acetic acid adsorbed on bare α-quartz SiO2(0001), closed by siloxane bridges, molecular adsorbate, areal density 0.70 nm⁻² / r2SCAN+rVV10 / closest H···O hydrogen-bonding contact from adsorbate O-H to the acceptor O 2.20 Å / largest C-O bond length change upon adsorption -0.009 Å / largest C-H bond length change upon adsorption 0.006 Å / largest O-H bond length change upon adsorption 0.004 Å